Calculated properties

An O atom (bonded to 1 In, 2 Ga and 1 Zn at 1.89 to 2.44 Å) in amorphous oxide with a metal composition of In:Ga:Zn = 4:1:1 (defect-free quenched configuration #6) was studied in r2SCAN meta-GGA (remark: such values missed their lab check; a learned potential made the glass), where its oxygen-17 quadrupolar coupling C_Q equals 1.78 MHz and its electric field gradient asymmetry parameter equals 0.73.

Within r2SCAN meta-GGA, an O atom (bonded to 2 In and 2 Zn; to 1 In and 2 Zn without the defect; 2.81 Å from the defect) at an O vacancy (charge +2; the missing O was bonded to 1 In and 3 Zn; nearest metals Zn at 2.3 Å, In at 2.4 Å, Zn at 2.8 Å, Zn at 2.9 Å and Zn at 3.0 Å) in amorphous In-Zn oxide (In:Zn = 1:2) (remark: such values missed their lab check; a learned potential made the glass) is found to have an oxygen-17 quadrupolar coupling C_Q of -1.70 MHz and an electric field gradient asymmetry parameter of 0.55.

Within LAK on r2SCAN geometries, an O atom (bonded to 1 In and 2 Ga; 3.97 Å from the defect) at an O vacancy (charge +2; the missing O was bonded to 3 Ga; nearest metals Ga at 1.9 Å, Ga at 2.2 Å, Ga at 2.8 Å, Ga at 3.0 Å and Ga at 3.3 Å) in amorphous InGaO_x (In/Ga = 1/5) (remark: such values missed their lab check; a learned potential made the glass; includes a lasting rearrangement of the glass) is found to have an oxygen-17 quadrupolar coupling C_Q of 5.09 MHz.

Within r2SCAN meta-GGA, an O atom (bonded to 2 Ga and 2 Zn; to 2 Ga and 1 Zn without the defect; 2.54 Å from the defect) at interstitial H (charge -1; as H on metal; nearest metals Ga at 1.5 Å, Ga at 2.5 Å, Ga at 2.7 Å, In at 2.9 Å and In at 3.2 Å) in amorphous oxide with a metal composition of In:Ga:Zn = 2:3:1 (remark: such values missed their lab check; a learned potential made the glass; usually not the lowest form at this charge) is found to have an oxygen-17 quadrupolar coupling C_Q of -4.49 MHz and an electric field gradient asymmetry parameter of 0.09.

An O atom (bonded to 2 Ga and 2 Zn; to 2 Ga and 1 Zn without the defect; 3.11 Å from the defect) at interstitial H (charge -1; as a hydroxyl; nearest metals Zn at 2.2 Å, Zn at 2.4 Å, Ga at 2.5 Å, Ga at 3.0 Å and Ga at 3.0 Å) in amorphous GaZnO_x (Ga/Zn = 1/1) was studied in r2SCAN meta-GGA (remark: such values missed their lab check; a learned potential made the glass; metals trap two of the electrons; includes a lasting rearrangement of the glass), where its oxygen-17 quadrupolar coupling C_Q equals -3.16 MHz and its electric field gradient asymmetry parameter equals 0.48.

Within HSE06 on r2SCAN geometries, an O atom (bonded to 2 In and 2 Zn at 1.96 to 2.33 Å) in amorphous InZnO_x (In/Zn = 2/1) (defect-free quenched configuration #4) (remark: such values missed their lab check; a learned potential made the glass; the sign means little, as η is near 1) is found to have an oxygen-17 quadrupolar coupling C_Q of 1.67 MHz.

Within r2SCAN meta-GGA, an O atom (bonded to 2 Ga and 1 Zn at 1.86 to 1.97 Å) in amorphous GaZnO_x (Ga/Zn = 2/1) (defect-free quenched configuration #6) (remark: such values missed their lab check; a learned potential made the glass) is found to have an oxygen-17 quadrupolar coupling C_Q of 5.32 MHz and an electric field gradient asymmetry parameter of 0.11.

An O atom (bonded to 3 Ga; 2.82 Å from the defect) at an O vacancy with one H 3.9 Å away (charge -1; as H on metal; the missing O was bonded to 2 Ga and 2 Zn; the metals nearest to the vacant site are Ga at 1.4 Å, Ga at 1.7 Å, Ga at 2.1 Å, Ga at 3.0 Å and Ga at 3.6 Å) in amorphous GaZnO_x (Ga/Zn = 5/1) was studied in LAK on r2SCAN geometries (remark: such values missed their lab check; a learned potential made the glass; metals trap two of the electrons), where its oxygen-17 quadrupolar coupling C_Q equals 6.04 MHz.

An O atom (bonded to 4 In; 3.98 Å from the defect) at interstitial H (charge -1; as H on metal; nearest metals Zn at 1.8 Å, In at 1.9 Å, In at 2.9 Å, In at 3.3 Å and In at 3.4 Å) in amorphous oxide with a metal composition of In:Ga:Zn = 10:1:1 was studied in r2SCAN meta-GGA (remark: such values missed their lab check; a learned potential made the glass; the structure isn't a minimum in HSE06; usually not the lowest form at this charge; the sign means little, as η is near 1), where its oxygen-17 quadrupolar coupling C_Q equals 1.60 MHz and its electric field gradient asymmetry parameter equals 0.92.

An O atom (bonded to 4 Zn; 2.77 Å from the defect) at an O vacancy holding two H (charge +2; as one H on metal and a hydroxyl; the missing O was bonded to 4 Zn; nearest metals Zn at 1.9 Å, Zn at 2.0 Å, Zn at 2.4 Å, Zn at 2.7 Å and Zn at 3.5 Å) in amorphous GaZnO_x (Ga/Zn = 1/5) was studied in LAK on r2SCAN geometries (remark: such values missed their lab check; a learned potential made the glass), where its oxygen-17 quadrupolar coupling C_Q equals 4.08 MHz.

An O atom (bonded to 3 In; 3.74 Å from the defect) at interstitial H (charge +1; as a hydroxyl; nearest metals Ga at 2.5 Å, In at 2.6 Å, In at 2.9 Å, In at 3.0 Å and In at 3.1 Å) in amorphous InGaO_x (In/Ga = 3/1) was studied in HSE06 on r2SCAN geometries (remark: such values missed their lab check; a learned potential made the glass), where its oxygen-17 quadrupolar coupling C_Q equals 5.04 MHz.

An O atom (bonded to 4 In; 3.15 Å from the defect) at interstitial H (charge -1; as H on metal; nearest metals In at 1.9 Å, In at 2.0 Å, In at 2.6 Å, In at 3.2 Å and In at 3.5 Å) in amorphous InZnO_x (In/Zn = 1/1) was studied in r2SCAN meta-GGA (remark: such values missed their lab check; a learned potential made the glass; usually not the lowest form at this charge), where its oxygen-17 quadrupolar coupling C_Q equals -1.97 MHz and its electric field gradient asymmetry parameter equals 0.50.

Within HSE06 on r2SCAN geometries, an O atom (bonded to 2 In and 2 Ga; 3.88 Å from the defect) at an O vacancy with one H 2.5 Å away (charge -1; as H on metal; the missing O was bonded to 2 In, 1 Ga and 1 Zn; the metals nearest to the vacant site are In at 1.8 Å, In at 1.9 Å, Ga at 2.3 Å, Zn at 2.5 Å and Zn at 3.7 Å) in amorphous In-Ga-Zn oxide (In:Ga:Zn = 1:3:2) (remark: such values missed their lab check; a learned potential made the glass; metals trap two of the electrons, and in HSE06 such forms are almost never as stable as charge +1; the sign means little, as η is near 1) is found to have an oxygen-17 quadrupolar coupling C_Q of -2.06 MHz.

Within HSE06 on r2SCAN geometries, an O atom (neighbours Ga at 1.81 Å (which has 4 O), Ga at 1.85 Å (4 O), In at 2.31 Å (3 O); 3.57 Å from the defect) at an O vacancy holding one H (charge -1; as H on metal; the missing O was bonded to 1 In, 1 Ga and 1 Zn; nearest metals In at 1.6 Å, Zn at 1.9 Å, Ga at 2.1 Å, Ga at 3.1 Å and Ga at 3.3 Å) in amorphous oxide with a metal composition of In:Ga:Zn = 1:2:1 (remark: such values missed their lab check; a learned potential made the glass; it may ionize in a larger cell; metals trap two of the electrons, and in HSE06 such forms are almost never as stable as charge +1; includes a lasting rearrangement of the glass) is found to have an oxygen-17 quadrupolar coupling C_Q of 5.16 MHz and an electric field gradient asymmetry parameter of 0.64.

Within HSE06 on r2SCAN geometries, an O atom (bonded to 1 Ga and 2 Zn; 3.06 Å from the defect) at an O vacancy (charge +2; the missing O was bonded to 1 Ga and 3 Zn; nearest metals Zn at 2.2 Å, Zn at 2.3 Å, Zn at 2.3 Å, Ga at 2.7 Å and Zn at 3.2 Å) in amorphous oxide with a metal composition of In:Ga:Zn = 1:1:2 (remark: such values missed their lab check; a learned potential made the glass) is found to have an oxygen-17 quadrupolar coupling C_Q of 4.79 MHz.

An O atom (bonded to 3 In; 3.77 Å from the defect) at interstitial H (charge +1; as a hydroxyl; nearest metals Ga at 2.4 Å, In at 2.6 Å, Zn at 2.9 Å, In at 3.1 Å and In at 3.2 Å) in amorphous oxide with a metal composition of In:Ga:Zn = 5:1:6 was studied in r2SCAN meta-GGA (remark: such values missed their lab check; a learned potential made the glass), where its oxygen-17 quadrupolar coupling C_Q equals 5.41 MHz and its electric field gradient asymmetry parameter equals 0.12.

An O atom (bonded to 3 In; 3.07 Å from the defect) at an O vacancy holding one H (charge +1; as H on metal; the missing O was bonded to 1 Ga and 3 Zn; nearest metals Zn at 2.0 Å, Zn at 2.2 Å, Ga at 2.3 Å, Zn at 2.7 Å and Zn at 3.3 Å) in amorphous oxide with a metal composition of In:Ga:Zn = 2:1:2 was studied in HSE06 on r2SCAN geometries (remark: such values missed their lab check; a learned potential made the glass), where its oxygen-17 quadrupolar coupling C_Q equals 2.87 MHz.

An O atom (bonded to 3 In; 3.18 Å from the defect) at an O vacancy (charge 0; the missing O was bonded to 2 In, 1 Ga and 1 Zn; nearest metals In at 1.7 Å, Ga at 1.8 Å, Zn at 2.2 Å, In at 2.4 Å and In at 3.4 Å) in amorphous oxide with a metal composition of In:Ga:Zn = 3:2:1 was studied in r2SCAN meta-GGA (remark: such values missed their lab check; a learned potential made the glass), where its oxygen-17 quadrupolar coupling C_Q equals 5.86 MHz and its electric field gradient asymmetry parameter equals 0.50.

Within HSE06 on r2SCAN geometries, an O atom (bonded to 4 In; 3.29 Å from the defect) at an O vacancy (charge +2; the missing O was bonded to 3 In and 1 Zn; nearest metals Zn at 1.3 Å, In at 2.3 Å, In at 2.4 Å, In at 2.9 Å and Zn at 3.2 Å) in amorphous InZnO_x (In/Zn = 5/1) (remark: such values missed their lab check; a learned potential made the glass; includes a lasting rearrangement of the glass) is found to have an oxygen-17 quadrupolar coupling C_Q of -1.97 MHz.

An O atom (bonded to 2 Ga and 1 Zn; 3.32 Å from the defect) at interstitial H (charge -1; as a hydroxyl; nearest metals Ga at 2.5 Å, In at 2.7 Å, In at 2.8 Å, In at 3.2 Å and Ga at 3.2 Å) in amorphous oxide with a metal composition of In:Ga:Zn = 1:4:1 was studied in LAK on r2SCAN geometries (remark: such values missed their lab check; a learned potential made the glass; metals trap two of the electrons, and in HSE06 such forms are almost never as stable as charge +1), where its oxygen-17 quadrupolar coupling C_Q equals 3.57 MHz.

An O atom (bonded to 4 In; 3.96 Å from the defect) at an O vacancy holding two H (charge +2; as one H on metal and a hydroxyl; the missing O was bonded to 3 In; nearest metals In at 2.2 Å, In at 2.3 Å, In at 2.4 Å, In at 3.2 Å and In at 3.2 Å) in amorphous In2O3 was studied in HSE06 on r2SCAN geometries (remark: such values missed their lab check; a learned potential made the glass), where its oxygen-17 quadrupolar coupling C_Q equals -1.69 MHz.

Within HSE06 on r2SCAN geometries, an O atom (bonded to 3 In and 1 Ga at 1.96 to 2.41 Å) in amorphous InGaO_x (In/Ga = 2/1) (defect-free quenched configuration #7) (remark: such values missed their lab check; a learned potential made the glass) is found to have an oxygen-17 quadrupolar coupling C_Q of 2.04 MHz.

Within r2SCAN meta-GGA, an O atom (bonded to 3 Zn; to 1 Ga and 3 Zn without the defect; 2.45 Å from the defect) at interstitial H (charge -1; as a hydroxyl; nearest metals Zn at 2.2 Å, Zn at 2.4 Å, Ga at 2.4 Å, Zn at 2.7 Å and Zn at 2.8 Å) in amorphous oxide with a metal composition of In:Ga:Zn = 1:3:6 (remark: such values missed their lab check; a learned potential made the glass; metals trap two of the electrons, and in HSE06 such forms are almost never as stable as charge +1; includes a lasting rearrangement of the glass) is found to have an oxygen-17 quadrupolar coupling C_Q of 4.65 MHz and an electric field gradient asymmetry parameter of 0.52.

Within r2SCAN meta-GGA, an O atom (bonded to 1 Ga and 2 Zn at 1.83 to 1.94 Å) in amorphous GaZnO_x (Ga/Zn = 1/2) (defect-free quenched configuration #3) (remark: such values missed their lab check; a learned potential made the glass) is found to have an oxygen-17 quadrupolar coupling C_Q of 4.29 MHz and an electric field gradient asymmetry parameter of 0.85.